When Co(CH2CHCH2)(CO)3* on Co/Si-terminated CoSi(100) is calculated with r²SCAN+rVV10//rev-vdW-DF2 (remark: the same calculation in rev-vdW-DF2 missed its lab check on binding energies; the energy of spin polarization is rev-vdW-DF2's; some starts fell apart, so it may be short-lived; the slab's lower magnetic state isn't used), the ΔG of adsorption at 200 °C and a pressure of 10 Pa, harmonic adsorbate model is -0.81 eV, the ΔG of adsorption at 300 °C and a pressure of 10 Pa, harmonic adsorbate model is -0.50 eV and the ΔG of adsorption at 400 °C and a pressure of 10 Pa, harmonic adsorbate model is -0.18 eV.
We ran RPBE//rev-vdW-DF2 on MoF3 adsorbed on the Si-terminated (10-11) surface of hexagonal MoSi2 (remark: the same calculation in rev-vdW-DF2 missed its lab check on binding energies; the surface itself rearranges; a bond is so stretched that an adsorbate may be little more than its pieces; some starts fell apart, so it may be short-lived) and found that its ΔG of adsorption at 200 °C and a pressure of 10 Pa, harmonic adsorbate model is -1.20 eV, its ΔG of adsorption at 300 °C and a pressure of 10 Pa, harmonic adsorbate model is -0.93 eV and its ΔG of adsorption at 400 °C and a pressure of 10 Pa, harmonic adsorbate model is -0.65 eV.